Computed values

Task: estimate the hybrid DFT (HSE06) result for NbAgSi2 (space group P4/nmm, No. 129).
Answer: ΔHf -0.27 eV/atom

Q: What does DFT-PBEsol give for Pd2ScTe3 (space group P-3m1, No. 164)?
A: The ΔHf is -0.54 eV/atom.

Task: estimate the DFT-PBEsol result for ScAl2Ga6 (space group P6/mmm).
Answer: ΔHf -0.13 eV/atom

Task: estimate the rMS-RPBEl result for Y2As (space group P4/nmm, No. 129).
Answer: ΔHf -0.97 eV/atom

Task: estimate the DFT (LDA) result for V2CrC2 (space group Cmc21, No. 36) (remark: doubtful: it includes the strain energy of another functional's geometry).
Answer: ΔHf -0.41 eV/atom

Q: What does MACE-MPA-0 (machine-learned potential) give for ScOs2Ge2 (space group I4/mmm)?
A: The ΔHf is -0.26 eV/atom.

Task: estimate the DFT (r2SCAN) result for Co4CO (space group Fdd2) (remark: doubtful: it includes the strain energy of another functional's geometry).
Answer: ΔHf 0.00 eV/atom

Task: estimate the SevenNet-l3i5 (machine-learned potential) result for Mg6Ir4ZnCdSi4 (space group Cm, No. 8).
Answer: ΔHf -0.47 eV/atom

Q: What does SevenNet-0 (machine-learned potential) give for CdAl2HfO6 (space group P-6m2, No. 187)?
A: The ΔHf is -2.17 eV/atom.

Task: estimate the DFT (r2SCAN) result for Rh4Zn3As (space group I4/mmm, No. 139).
Answer: ΔHf -0.48 eV/atom

Task: estimate the optB86b-vdW result for Hf3In (space group P63/mmc, No. 194).
Answer: ΔHf -0.14 eV/atom

Task: estimate the DFT (r2SCAN) result for Y2Au6Al (space group C2/m, No. 12).
Answer: ΔHf -0.72 eV/atom

Q: What does hybrid DFT (HSE06) give for Ag3AuZn (space group C2/c, No. 15)?
A: The ΔHf is -0.08 eV/atom.

Q: What does DFT-PBEsol give for WS3 (space group P21/c, No. 14)?
A: The ΔHf is -0.33 eV/atom.

Task: estimate the TM result for SrAuCdGe2 (space group I-4m2, No. 119) (remark: doubtful: it includes the strain energy of another functional's geometry).
Answer: ΔHf -0.43 eV/atom

Task: estimate the hybrid DFT (HSE06) result for MnFe8Co3Pd4 (space group P4mm) (remark: doubtful).
Answer: ΔHf -0.27 eV/atom